First-principles data

According to DFT-r2SCAN, Mn₂NiPd₉ (P4/mmm, tetragonal) has a worst-axis ρ0λ of 11.0 ×10⁻¹⁶ Ω m² and a spin polarisation of the current of 51 %. According to DFT-r2SCAN, La₄RhAu (P4/mcc, tetragonal) has a worst-axis ρ0λ of 23.6 ×10⁻¹⁶ Ω m². According to DFT-r2SCAN, SrCaAg (I4mm, tetragonal) has a worst-axis ρ0λ of 25.6 ×10⁻¹⁶ Ω m² and a spin polarisation of the current of -1 %. At the DFT-r2SCAN level, calcium nickel nitride (P4₂/mmc, tetragonal) shows a worst-axis ρ0λ of 811 ×10⁻¹⁶ Ω m². According to DFT-r2SCAN, Ba8Mg2Ag (C2/m) has a worst-axis ρ0λ of 83.0 ×10⁻¹⁶ Ω m². According to r²SCAN+rVV10, LaScC (Pmmn, orthorhombic) has a worst-axis ρ0λ of 78.4 ×10⁻¹⁶ Ω m².